With PBEsol on HSE06 geometries, we obtain for the Ge-Mg pair (GeZr–MgZr) in monoclinic ZrO₂ (charge -1, spin 1/2, about C1 symmetry, nucleus: Zr with 7 O at 2.04 to 2.29 Å, 6.69 Å from the atom with the most spin) (remark: this charge is never the stable one; the isotropic part is numerically unsure by about 3 MHz; the isotropic part lacks core polarization) an isotropic ⁹¹Zr hyperfine coupling a of -1.53 MHz.
Calculations on Si on Hf's site next to a vacancy of O in HfZrO4 (Pc) (polar orthorhombic phase, Hf and Zr in alternate (001) planes, charge +1, spin 1/2, on the O site with 2 Hf and 2 Zr at a mean 2.19 Å, about C1 symmetry, nucleus: Zr with 6 O at 2.06 to 2.27 Å, 3.4 Å from the atom with the most spin) with hybrid DFT (HSE06) (remark: hardly checked against measurements for such a metal; this charge is never the stable one; much of the isotropic part may be the PAW potential's error; the isotropic part is numerically unsure by about 3 MHz; the orbital term is left out, and may be large; the isotropic part lacks core polarization) yield an isotropic ⁹¹Zr hyperfine coupling a of -4.35 MHz.
Calculations on the La-Zr pair (LaAl–ZrAl) in sapphire (Al₂O₃) (charge 0, spin 1/2, about C3 symmetry, nucleus: Zr with 6 O at 2.08 to 2.13 Å, part of the defect and with the most spin) with PBEsol on HSE06 geometries (remark: hardly checked against measurements for such a metal; much of the isotropic part may be the PAW potential's error; the isotropic part is numerically unsure by about 3 MHz; the orbital term is left out, and may be large; the isotropic part lacks core polarization) yield an isotropic ⁹¹Zr hyperfine coupling a of 46.0 MHz.
With hybrid DFT (HSE06), we obtain for Al on Y's site next to Zr on Y's site in cubic Y2O3 (Ia-3) (charge 0, spin 1/2, on the Y site with 6 O at a mean 2.28 Å and the Y site with 6 O at a mean 2.28 Å, about C1 symmetry, nucleus: Zr with 6 O at 2.01 to 2.23 Å, part of the defect, 6.01 Å from the atom with the most spin) (remark: hardly checked against measurements for such a metal; the isotropic part is numerically unsure by about 3 MHz; the isotropic part lacks core polarization) an isotropic ⁹¹Zr hyperfine coupling a of -0.22 MHz.
Calculations on F on O's site next to a vacancy of Zr in ZrSiO4 (I41/amd) (charge 0, spin 1/2, about C1 symmetry, nucleus: Zr with 8 O at 1.98 to 2.41 Å, 2.41 Å from the atom with the most spin) with r2SCAN on HSE06 geometries (remark: this charge is never the stable one; the isotropic part is numerically unsure by about 3 MHz; the isotropic part lacks core polarization; in a test radical the isotropic part was over 25% off the all-electron value) yield an isotropic ⁹¹Zr hyperfine coupling a of 6.66 MHz.
Calculations on the Ca-Zr pair (CaAl–ZrAl) in AlN (charge +1, spin 1/2, about C1 symmetry, nucleus: Zr with 4 N at 1.99 to 2.07 Å, part of the defect, 4.73 Å from the atom with the most spin) with hybrid DFT (HSE06) (remark: the isotropic part is numerically unsure by about 3 MHz; the isotropic part lacks core polarization) yield an isotropic ⁹¹Zr hyperfine coupling a of 0.06 MHz.
Calculations on Zr on La's site in hexagonal La2O3 (P-3m1) (charge 0, spin 1/2, about Cs symmetry, nucleus: Zr with 5 O at 2.06 to 2.17 Å, part of the defect and with the most spin) with r2SCAN on HSE06 geometries (remark: hardly checked against measurements for such a metal; this charge is never the stable one; much of the isotropic part may be the PAW potential's error; the isotropic part is numerically unsure by about 3 MHz; the orbital term is left out, and may be large; the isotropic part lacks core polarization; in a test radical the isotropic part was over 25% off the all-electron value) yield an isotropic ⁹¹Zr hyperfine coupling a of -44.5 MHz.
Calculations on the C-Zr pair (CSi–ZrSi) in alpha-quartz SiO₂ (P3₂21, No. 154) (charge -1, spin 1/2, about C1 symmetry, nucleus: Zr with 5 O at 1.94 to 2.13 Å, part of the defect, 3.04 Å from the atom with the most spin) with hybrid DFT (HSE06) (remark: a lower, rearranged state exists; the isotropic part is numerically unsure by about 3 MHz; the isotropic part lacks core polarization) yield an isotropic ⁹¹Zr hyperfine coupling a of -30.1 MHz.